[HSE06-D3//r2SCAN+rVV10] EtOH adsorbed on a free monolayer of MoS2, adsorbed as the whole molecule, 0.72 per square nanometre (remark: not checked against measurements): adsorption energy E_ads (negative = exothermic) = -0.35 eV
[DD-RSH-CAM] bixbyite Dy2O3, B incorporated on the Dy sublattice, lattice site of multiplicity 8 and Wyckoff letter a, bonded to 6 O, bond lengths averaging 2.28 Å (remark: a charge may not be stable; the host's gap may be too wide; 4f levels left out): (-/2-) defect level above the top of the valence band = 6.58 eV, (-/2-) defect level below the bottom of the conduction band = 0.16 eV
[ωB97M-V/SMD//B3LYP-D4 with no outer waters] aqueous conversion of [Ta(C2H4NO2)(OH)4] (distorted octahedral, singlet, ligand bound by 1 O on N and 1 carbonyl O, protonated at amide N) to [TaO(C2H4NO2)(OH)2(H2O)] (octahedral, singlet, ligand bound by 1 O on N and 1 carbonyl O, protonated at amide N), balanced by liquid water; ligand, in any protonation state: acetohydroxamate (remark: not checked against measurements): ΔG° at 25 °C = 4.2 kJ mol⁻¹
[PBE0-D3(BJ)//ωB97X-D3(BJ)] gaseous SF, name: sulfur monofluoride: AIE = 10.09 eV
[CCSD(T)//ωB97X-D3(BJ)] gas-phase ion-pair formation e⁻ + MoCpMe → MoMe⁺ + Cp⁻ + e⁻ (remark: not checked against measurements; some of this molecule's thresholds have a large triples correction): Eth (thermochemical, 0 K) = 9.02 eV
[ωB97M(2) with measured sublimation enthalpies] reaction MoO2F2(g) + 1/4 (CH3)3CNH2(g) → Mo(s) + CO2(g) + 1/4 NH3(g) + 2 HF(g) (remark: the same calculation in ωB97M-V missed its lab check): enthalpy of reaction at 298 K = 0.82 eV
[LAK with a full core hole on r2SCAN geometries] amorphous-phase InGaZnO4, O atom (neighbours Ga at 1.87 Å (which has 4 O), In at 2.07 Å (5 O), In at 2.13 Å (4 O); 3.26 Å from the defect) at an O vacancy (charge 0; the missing O was bonded to 2 In and 1 Ga; nearest metals In at 1.9 Å, In at 1.9 Å, Ga at 3.0 Å, In at 3.1 Å and Ga at 3.5 Å), convolved with a 1 eV broadening function, energies calibrated on the observed peak of ZnO (remark: such values missed their lab check; a learned potential made the glass): leading-edge position of the O K-edge XAS at σ_abs = 0.25 Mb = 531.25 eV, O K-edge XAS intensity-weighted average energy (IWAE, 528–548 eV) = 538.72 eV, location of the 1st of 3 maxima in the O K-edge absorption cross-section = 535.4 eV, photon energy of O K-edge absorption peak 2 of 3 = 539.7 eV, hν at O K-edge XAS peak 3 of 3 = 543.2 eV
[harmonic transition-state theory on RPBE//rev-vdW-DF2] CNH2* dissociation to CNH* + H* at the (0001) surface of cobalt: base-10 logarithm of the forward reaction rate constant in s⁻¹ at 200 °C = -0.2, base-10 logarithm of the forward reaction rate constant in s⁻¹ at 300 °C = 2.0, base-10 logarithm of the forward reaction rate constant in s⁻¹ at 400 °C = 3.5, log10(k_rev/s⁻¹) at 300 °C, per site at unit coverages = 2.1